## monoclinic HfO2 (P21/c), W atom occupying a Hf lattice site adjacent to an O interstitial
r2SCAN results
remark: the host may rearrange around W_Hf–O_i(-3)
binding energy of the complex for W_Hf′ + O_i′′ ⇌ (W_Hf-O_i)′′′ (energy released on pairing): 0.08 eV